Formula; Symmetry; System; Theory; Result
LiW2O4Br5; P-1; temperature: 300; Boltzmann equation in r2SCAN+rVV10; "mean lattice thermal conductivity in r2SCAN with dispersion forces at 300 K 1.91 W/(m K); mean width of the phonons, as a share of their frequency, at 300 K by the Boltzmann equation in r2SCAN 7.10 %; share of the lattice thermal conductivity that is tunnelling between modes at 300 K by the Boltzmann equation in r2SCAN 18.00 %"
ScNbMoC3; P3m1; -; GGA-PBEsol; magnetic moment 0.00 μB/atom
dehydroxylated pyrophyllite (Al2Si4O11); P-1; -; r2SCAN+D4; bulk modulus 56 GPa
potassium yttrium tetrafluoride; #123; temperature: 300, mass of: K, mass: 6.9; Boltzmann equation in the hybrid HSE06, with K's mass set to 6.9; "mean lattice thermal conductivity at 300 K by the Boltzmann equation in HSE06, with one element's mass changed 5.02 W/(m K); lattice thermal conductivity in its best direction at 300 K by the Boltzmann equation in HSE06, with one element's mass changed 6.30 W/(m K); lattice thermal conductivity in its worst direction at 300 K by the Boltzmann equation in HSE06, with one element's mass changed 2.47 W/(m K); ratio of the best direction's lattice thermal conductivity to the worst's at 300 K by the Boltzmann equation in HSE06, with one element's mass changed 2.55; mean lattice thermal conductivity with one isotope of each element at 300 K by the Boltzmann equation in HSE06, with one element's mass changed 5.02 W/(m K); mean width of the phonons, as a share of their frequency, at 300 K by the Boltzmann equation in HSE06, with one element's mass changed 4.60 %"